Computed values

CaNiPN (space group P4/nmm), (100) surface, 9.0 Å film
functional: r2SCAN+rVV10
surface energy σ: 1.65 J m-2

RuIr3 (space group P4/mmm), (110) surface, 9.5 Å film
functional: DFT-HSE06
remark: doubtful
DOS within ~0.2 eV of EF: 0.786 states/eV per atom